crystal & symmetry & system & functional & result \\
\hline
Ge₅Si₄C₃ & Pm & - & MS2 & density of states within about 0.4 eV of the Fermi level 0.060 states/eV per atom \\
Mn₄P₃ & C2/m & constrained to the Mn₄As₃ lattice & DFT-PBEsol & density of states within about 0.4 eV of the Fermi level 0.896 states/eV per atom; spin polarisation near the Fermi level -8.16 %; largest spin moment on one atom 2.705 μB \\